crystal, system, functional, remark, result
the reaction CHCCHCHCCHC* → CCHCHCCHC* + CH* on Ru(10-11), -, optB88-vdW//rev-vdW-DF2, "the same calculation in rev-vdW-DF2 missed its lab check; no saddle, as the path falls straight to the products", "forward barrier on the proposed reaction coordinate, measured from the adsorbed reactant 0.25 eV"
amorphous InGaZnO4 (cooled at 3 K/ps), "In atom (bonded to 7 O; to 6 O without the defect; 2.84 Å from the defect) at interstitial H (charge -1; as a hydroxyl; nearest metals Ga at 2.4 Å, Zn at 2.5 Å, Zn at 2.6 Å, In at 2.7 Å and In at 2.8 Å)", r2SCAN meta-GGA, "not checked against measurements; a learned potential made the glass; metals trap two of the electrons, and in HSE06 such forms are almost never as stable as charge +1; includes a lasting rearrangement of the glass; without the cell's charged background, about 0.2 eV higher per unit of positive charge; with the core hole its sign may differ", "initial-state ΔBE(In 1s) vs. the In mean in the defect-free film 0.38 eV; initial-state contribution to the In 1s binding energy shift, referenced to the same atom with no defect present 0.14 eV"
non-polar orthorhombic (Pbcn) Hf0.5Zr0.5O2 with Sc on 12.5% of the cation sites and Nb on 12.5% of the cation sites, "stress-free, one quasi-random Hf12Zr12Sc4Nb4O64 cell", r2SCAN+rVV10, -, ECN of Sc 5.8; mean bond distance of Sc to its bonded neighbours 2.106 Å; ECN of Hf 5.8; mean bond distance of Hf to its bonded neighbours 2.077 Å; ECN of Zr 5.8; mean bond distance of Zr to its bonded neighbours 2.091 Å
Ruddlesden-Popper phase Ba₃Zr₂O₇, "stress-free, space group I4/mmm, the ideal Ruddlesden-Popper cell's axes a ≤ b, single domain at 0 K and fixed strain", r2SCAN+rVV10 with PBEsol's Born charges and ε∞, functionals give different space groups, lowest principal value of the static dielectric constant κ 23.8; second-largest eigenvalue of the total (electronic + ionic) dielectric tensor 42.2; largest principal static dielectric constant 42.3
"ZrO₂ (polar orthorhombic, Pca2_1) co-doped with Y on 6.25% and Ge on 3.12% of cation sites, with charge-compensating vacancies on 1.56% of the O sublattice", "stress-free, one quasi-random Zr29Y2GeO63 cell, uniform polarization reversal with the polar and spacer layers swapping roles", r2SCAN meta-GGA, the same calculation in r2SCAN+rVV10 missed its lab check; real films switch at far lower fields, "theoretical intrinsic coercivity from the steepest slope of the polarization-reversal path, forward 7.5 MV/cm; E_c (intrinsic, max. path slope, backward) 4.6 MV/cm"
"aqueous reaction Si(CH₃)₃-CH₃ + H2O (Si–C cleavage, low-k organosilicate cluster model)", "3 further explicit waters, in pure water, dissociative path", ωB97M-V/SMD//B3LYP-D4, this method missed its lab check, electronic energy of the reactant complex relative to the isolated reactants -18.6 kJ mol⁻¹; electronic energy of the first transition state relative to the separated reactants (Si-C breaks and H transfer) 190.4 kJ/mol; electronic energy of the intermediate relative to the separated reactants (with the bond broken and nothing in its place) 194.2 kJ/mol; electronic energy of the post-reactive complex measured from the reactants at infinite separation -110.9 kJ mol⁻¹
[Co(HSO₄)(H₂O)₅]+ (solvent: water), "octahedral, quartet, ligand bound by 1 sulfuryl O, protonated at sulfuryl O; ligand, in any protonation state: sulfate", ωB97M-V/SMD//B3LYP-D4 with no outer waters, -, E_HOMO -10.486 eV; LUMO level (possibly a diffuse orbital) 0.384 eV; implicit solvation energy -512.5 kJ mol⁻¹; molecular dipole moment referenced to the center of mass 26.58 D
methylated amorphous SiO₂ with 2.8 × 10¹⁴ Si-CH₃/cm² and 1.4 × 10¹⁴ OH/cm² (SiOCH model), "triethylaluminium adsorbed on a full inhibitor layer of (dimethylamino)trimethylsilane (bound by SiMe3(NMe2) + H* → SiC3H9* + C2H7N; 0.7 per nm²), 1.45 nm² cell", optB88-vdW//r2SCAN+rVV10, not checked against measurements; one patch of a glass that a learned potential made; the slab may have a lower form, "energy of molecular adsorption, with negative values meaning bound -0.92 eV"